Calculated properties

Within r2SCAN+rVV10, monoclinic Se2SnSr [P2_1/m] is found to have a Vzz at the Sr nucleus of 1.83 ×10²¹ V/m², an asymmetry parameter of the electric field gradient at Sr of 0.44, a magnitude of CQ(Sr) of 13.5 MHz, a highest pure quadrupole resonance frequency of strontium of 2.21 MHz, a Vzz at the Sn nucleus of 6.62 ×10²¹ V/m² and an asymmetry parameter of the electric field gradient at Sn of 0.38.

rhombohedral F4OU [R3m] was studied in r2SCAN, where its average QTAIM charge of U equals 3.28 e, its average QTAIM charge of O equals -0.76 e and its average QTAIM charge of F equals -0.63 e.

Li4CrTaO6 [C2] was studied in r2SCAN+U, where its E_hull equals 11 meV/atom, its D_calc equals 5.45 g/cc and its formation energy with SOC equals -2.648 eV atom⁻¹.

Pr2Re3B6 [C2/c] was studied in r2SCAN, where its elastic constant C46 equals -11.3 GPa.

triclinic FMnO3Ta [P-1] was studied in r2SCAN+U, where its hole effective mass at 13° from the b axis equals 6.3 m_0, its hole effective mass at 19° from the a axis equals 8.2 m_0 and its valence-band hole effective mass at an angle of 16° to the reciprocal axis c* equals 9.1 m_0.

antifluorite Br6K2Pt was studied in HSE06, where its computed band gap Eg equals 2.0 eV.

cubic CrCs2F6 [Fm-3m] was studied in r2SCAN+U, where its average QTAIM charge of Cs equals 0.94 e, its average QTAIM charge of Cr equals 2.31 e and its average QTAIM charge of F equals -0.70 e.

monoclinic Nb2Ta5W5 [C2/m] was studied in r2SCAN, where its energy width ΔE of the hyperbolic window equals 0.00 eV and its ⟨ε2^inter⟩ (800–2500 nm) equals 30.

tetragonal Au2InTb2 [P4/mbm] was studied in r2SCAN, where its Tb 5d orbital occupancy per atom equals 2.2, its band center ε_5d − EF of occupied Tb states equals -2.67 eV, its Au 5d orbital occupancy per atom equals 9.5, its band center ε_5d − EF of occupied Au states equals -5.22 eV, its In 5s orbital occupancy per atom equals 1.2 and its band center ε_5s − EF of occupied In states equals -5.55 eV.

Sc2ZrMoO8 [Cmmm] was studied in HSE06, where its computed band gap Eg equals 2.9 eV.

Within r2SCAN+rVV10, tetragonal CaLa2Se4 [I-42d] is found to have a formation enthalpy of -2.3 eV atom⁻¹.

tetragonal CdS2Zn [I-42d] was studied in r2SCAN, where its energy spacing of the two uppermost valence bands equals 0.00 eV.